Calculated properties

Ba2V3PF24 in R3m was studied in HSE06 hybrid DFT, where its magnetization M equals 0.00 μB/atom.

Within r2SCAN+U, MoFeO3 in R-3 is found to have a theoretical density of 5.98 g/cm³.